Calculated properties

Ga₁₅Al₁₆Ge₂As₃₁ (space group R3m) | r2SCANh | energy of formation -0.53 eV per atom
Zr₄CuAl₇ (space group P2/m) | r2SCAN | energy of formation -0.60 eV per atom
Ti₄Sn₂O₉ (space group P321) | r2SCAN | energy of formation -2.73 eV per atom
Pm₂Ti₂O₇ (space group Fd-3m) | r2SCAN | energy of formation -3.58 eV per atom
SrAl₂S₄ (space group C2/c) | r2SCAN | energy of formation -1.66 eV per atom
LiCa2ICl3F (space group P-1) | r2SCAN+rVV10 | energy of formation -2.65 eV per atom
Pb₁₅RhS₃₂ (space group C2) | HSE06 | energy of formation -0.31 eV per atom
Pt₂Te (space group P-3m1) | r2SCAN+D4 | energy of formation -0.10 eV per atom
Ba5(BO3)3Br (space group P21) | r2SCAN+rVV10 | energy of formation -3.03 eV per atom
LiAl₅O₂N₄ (space group P2/m) | r2SCAN | energy of formation -2.03 eV per atom
Mg13Ti3O14 (space group Pm-3m) | r2SCAN | energy of formation -2.67 eV per atom
La₅LuSi₁₂N₂₂ (space group P4nc) | HSE06 | energy of formation -1.41 eV per atom
HfTi2Al2N2 (space group P-3m1) | r2SCAN | energy of formation -1.17 eV per atom
LaPt (space group P63/mmc) | r2SCAN | energy of formation -1.22 eV per atom [expt.: LaPt (Cmcm): formation enthalpy -199 kJ/mol, or -1.03 eV/atom (298 K, high temperature calorimetry)]
Ba₂₃Sr₆CuO₃₀ (space group P1) | PBE0 | energy of formation -2.54 eV per atom
TaPtGa (space group F-43m) | r2SCAN | energy of formation -0.69 eV per atom
Mn4Rh6CuAuIn4 (space group P21) | r2SCAN | energy of formation -0.43 eV per atom
Sc₂Zr₃Pb₂B₈ (space group P-6m2) | r2SCAN | energy of formation -0.84 eV per atom
BaMgI₄ (space group I4₁/a) | r2SCAN+rVV10 | energy of formation -1.61 eV per atom
NaNb₃N₄ (space group P-3m1) | r2SCAN | energy of formation -1.05 eV per atom
SrBi₃ (space group Pm-3m) | r2SCAN | energy of formation -0.48 eV per atom
Aurivillius-phase Bi₂W₂O₉ (space group Pbcn) | HSE06 | energy of formation -1.79 eV per atom
Ca₂Zn₂As₂Te (space group R-3m) | HSE06+D3 | energy of formation -1.10 eV per atom
In₂O₃ (space group Pnma) | r2SCAN | energy of formation -1.75 eV per atom [expt.: In2O3 (Ia-3): formation enthalpy -221.3 kcal/mol (298 K)]